InGaZnO4 in a low-density amorphous state at 4.75 g/cm³, O atom (bonded to 1 In and 3 Zn at 1.96 to 2.15 Å), melt-quench model no. 6, without defects | HSE06 on r2SCAN geometries (remark: such values missed their lab check; a learned potential made the glass) | C_Q(¹⁷O) -1.88 MHz